formula, space group, functional, heat of formation [eV/atom]
In4AlSb3As2, Imm2, HSE06, -0.3